Calculated properties

gas-phase dissociative ionization e⁻ + NiH(iPr-amd) → Ni(iPr-amd)⁺ + H + 2 e⁻, iPr-amd: N,N'-diisopropylacetamidinato | PBE0-D3(BJ)//ωB97X-D3(BJ) (remark: not checked against measurements) | thermochemical threshold energy at 0 K: 8.68 eV
interstitial O in amorphous In-Zn oxide (In:Zn = 2:1), at a site where it rests at charge 0 as a peroxide ion, with O bonded to In at 2.16 Å, In at 2.36 Å, In at 2.43 Å, In at 2.57 Å, and O bonded to In at 2.20 Å, In at 2.31 Å, Fermi level at the conduction band minimum, against ½O2 | DD-PBE0 (remark: a learned potential made the glass; not checked against measurements, and a related check on crystals missed; a single hole may be bound too weakly; one site in one model; a lower form of another sort isn't counted) | formation energy (charge -1): 0.51 eV
gas-phase ligand-exchange reaction RuCl₄ + Si₂H₆ → RuHCl₃ + SiH₃SiH₂Cl | ωB97M-V//ωB97X-D3(BJ) (ωB97X-V for some structures) | Eckart tunneling factor at the highest transition state (100 °C): 1 | Eckart tunneling factor at the highest transition state (200 °C): 1 | Eckart tunneling factor at the highest transition state (300 °C): 1 | Eckart tunneling factor at the highest transition state (400 °C): 1
sinoite (disilicon dinitride oxide), phosphorus–hydrogen complex (P_Si–Hᵢ), most stable configuration of each charge state | HSE06 (remark: not checked against measurements) | lowest principal value of the elastic dipole (positive if it expands the crystal) (charge -2, Fermi level at the valence band top): 10.9 eV | middle principal value of the elastic dipole (positive if it expands the crystal) (charge -2, Fermi level at the valence band top): 14.7 eV | highest principal value of the elastic dipole (positive if it expands the crystal) (charge -2, Fermi level at the valence band top): 21.8 eV
pristine Ru(0001), one impact of a neutral 25 eV Cl atom, normal impact, in-plane distance from the aim point 0.77 Å for outermost-layer Ru and 1.30 Å for Ru at depth 2.0 Å, sample at 0 K, depths referenced to the topmost host atom, negative outward | r²SCAN molecular dynamics (remark: one trajectory, not a mean) | kinetic energy of the projectile (at 32.3 fs): 9.57 eV | kinetic energy of the projectile (at 40.8 fs): 11.84 eV | kinetic energy of the projectile (at 48.3 fs): 13.54 eV | kinetic energy of the projectile (at 55.7 fs): 13.21 eV | kinetic energy of the projectile (at 63.2 fs): 12.62 eV | kinetic energy of the projectile (at 70.9 fs): 12.03 eV
shorted FeCAP made of (001)-oriented Pca21 HfO₂ and Zr(0001) electrodes, thickness 8 cation layers, hcp-Zr strained to the film's in-plane lattice, single domain, abrupt interfaces, cubic fluorite as the polarization reference | PBEsol on r²SCAN+rVV10 geometries (remark: not checked against measurements; the electrode is strained by up to 7.1%; an electrode reconstructed) | out-of-plane electric field in the film (negative if it opposes the polarization): 1.4 MV/cm
migration of the complex of substitutional S and a vacancy on Al sites along the Σ3 (111) symmetric tilt grain boundary about [1-10] in CsCl-structured RuAl | PBEsol (remark: not checked against measurements; a path might leave an antisite behind; a lower path may exist) | migration barrier (along [1-10]): 2.15 eV | migration barrier (along [11-2]): 2.15 eV
rutile tin(IV) oxide (P4₂/mnm), aluminum–aluminum complex (Al_Sn–Al_Sn), charge -1, spin 1/2, about Cs symmetry, nucleus: Sn with 6 O at 2.05 to 2.10 Å, 4.69 Å from the atom with the most spin, mean of 2 alike | r²SCAN on HSE06 geometries | net spin on the atom (in its Voronoi cell): 0.000 electrons
layered hexagonal (held flat) AlN with Be on 8.33% of the cation sites and Hf on 8.33% of the cation sites, stress-free, one quasi-random Al40Be4Hf4N48 cell | r2SCAN (remark: not checked against measurements) | lattice constant a: 3.301 Å | lattice constant c: 4.241 Å
rutile (titanium(IV) oxide), substitutional molybdenum on the titanium site (Mo_Ti), total magnetization (μB): 2 for q = 0, 3 for q = -1, metastable minimum for q = 0 | HISS (remark: depends on the cell's size; such values missed their lab check) | relaxation energy (charge 0, from the geometry of charge -1): 0.91 eV | Huang Rhys factor (charge 0, from the geometry of charge -1): 13 | effective phonon energy (charge 0, along the 0/-1 configuration coordinate): 63 meV | relaxation energy (charge -1, from the geometry of charge 0): 0.84 eV | Huang Rhys factor (charge -1, from the geometry of charge 0): 13 | effective phonon energy (charge -1, along the 0/-1 configuration coordinate): 60 meV
interface diffusion of S along the Cu(111)‖3C-SiC(111) coincidence interface (Si-terminated 3C-SiC), commensurate 13:9 interface supercell, rotated 13.9°, SiC strained -1.4%/-1.4% | PBEsol (remark: the same calculation in r2SCAN missed its lab check; an idealized interface) | energy of the substitutional S above the most stable state of S there: 0.00 eV | energy of the pair of substitutional S and a vacancy on Cu sites above the most stable state of S there: 0.86 eV | energy of the S interstitial or interstitialcy above the most stable state of S there: 1.88 eV
GaSb (gallium(III) antimonide), vacancy on Sb's site, +1 charge state, 1 × 10²⁰ defects per cm³, excluding phonon scattering by free carriers | PBEsol (partly with r²SCAN force constants) + T-matrix and Boltzmann transport (remark: the same calculation in r2SCAN missed its lab check on dopants that give free carriers; the defect's scattering is probably a little low; from a small supercell, whose images affect the defect strongly; the host's gap nearly or wholly closes in this functional; a lower structure may have been missed; this charge state may not be the stable one) | lattice thermal conductivity at 300 K (free paths limited by boundaries to 20 nm): 2.37 W/(m K) | lattice thermal conductivity at 300 K (free paths limited by boundaries to 100 nm): 3.55 W/(m K) | lattice thermal conductivity at 300 K (free paths limited by boundaries to 1000 nm): 5.20 W/(m K)